{"formula": "amorphous In-Ga-Zn-O (In:Ga:Zn = 2:3:1)", "case": "O atom (bonded to 2 Ga; to 2 Ga and 1 Zn without the defect; 2.53 Å from the defect) at an O vacancy with one H 2.0 Å away (charge -1; as H on metal; the missing O was bonded to 1 In and 2 Ga; the metals nearest to the vacant site are In at 1.5 Å, Ga at 2.0 Å, Ga at 2.6 Å, Zn at 3.3 Å and Ga at 3.4 Å)", "xc": "HSE06 on r2SCAN geometries", "remark": "such values missed their lab check; a learned potential made the glass; it may ionize in a larger cell; metals trap two of the electrons, and in HSE06 such forms are almost never as stable as charge +1; the sign means little, as η is near 1", "quadrupole coupling C_Q of ¹⁷O [MHz]": 4.55}
{"formula": "gallium zinc oxide (amorphous, 5 Ga per 1 Zn)", "case": "O atom (bonded to 3 Ga; 3.83 Å from the defect) at an O vacancy (charge +2; the missing O was bonded to 3 Ga; nearest metals Ga at 2.0 Å, Ga at 2.1 Å, Ga at 2.7 Å, Ga at 2.7 Å and Zn at 3.2 Å)", "xc": "HSE06 on r2SCAN geometries", "remark": "such values missed their lab check; a learned potential made the glass", "quadrupole coupling C_Q of ¹⁷O [MHz]": 4.77}
{"formula": "indium zinc oxide (amorphous, 1 In per 2 Zn)", "case": "O atom (bonded to 3 In and 1 Zn; 3.18 Å from the defect) at an O vacancy with one H 4.2 Å away (charge -1; as H on metal; the missing O was bonded to 2 In and 2 Zn; the metals nearest to the vacant site are In at 1.6 Å, Zn at 2.0 Å, Zn at 2.5 Å, In at 3.1 Å and Zn at 3.3 Å)", "xc": "LAK on r2SCAN geometries", "remark": "such values missed their lab check; a learned potential made the glass; it may ionize in a larger cell; metals trap two of the electrons, and in HSE06 such forms are almost never as stable as charge +1", "quadrupole coupling C_Q of ¹⁷O [MHz]": 1.66}
{"formula": "indium zinc oxide (amorphous, 5 In per 1 Zn)", "case": "O atom (bonded to 3 In at 2.07 to 2.22 Å), undefected host, quenched structure no. 4", "xc": "r2SCAN with semicore states", "remark": "such values missed their lab check; a learned potential made the glass", "quadrupole coupling C_Q of ¹⁷O [MHz]": 5.52}